Calculated properties

## rhombohedral PbSb2O6 (R3)
DFT (PBEsol) results
formation energy: -1.19 eV per atom

## spinel ZnCr2S4 (Fd-3m)
DFT (PBE) results
lowest Γ-point phonon frequency excluding acoustic modes (imaginary reported as negative): 123.1 cm⁻¹

## tetragonal Pb2NbSnO6 (P4mm)
DFT (PBEsol) results
D_calc: 8.274 g/cc
mean nearest-neighbour distance: 2.097 angstrom
lattice constant a: 4.029 angstrom
cell parameter along the c axis: 8.926 angstrom
mean distance between the niobium site and the 6 closest atoms: 2.031 angstrom

## hexagonal TaWS4 (P-6m2), at the lattice parameters of TaWSe4
PW91 results
electronic density of states near the Fermi level (within about 0.2 eV): 0.416 states/eV per atom

## tetragonal ordered CsPbCl1.5Br1.5 (P-4m2), ε_biax = +2% in the (001) plane
PET-MAD-S 1.6 (machine-learned potential) results
strain energy: 5.182 meV atom⁻¹
direction-averaged in-plane stress σ_ip (positive for tension): 0.979 GPa

## SbI3, 2D sheet
hybrid DFT (HSE06) results
IP: 6.75 eV

## Hf2WMoN4 (C2/m)
DFT (PBEsol) results
V/N: 10.7 Å3/atom

## monoclinic ordered Mg0.75Zn0.25O (C2/c)
rigid-ion Morse (force field) results
V/N: 9.4 Å3/atom